monoclinic O$_{4}$ScV (P2/c)
functional: DFT-PBEsol
minimum optical phonon frequency ω$_{min}$ at the Γ point (imaginary modes negative): 82.55 cm^-1
direction-averaged optical dielectric constant: 6.713
direction-averaged n(0): 2.591